According to LDA (VWN), orthorhombic barium triselenide (BaSe3) (space group Cmcm, No. 63) (remark: doubtful: it includes the strain energy of another functional's geometry) has a ΔE (vs. P-421m phase) of 104.9 meV per atom.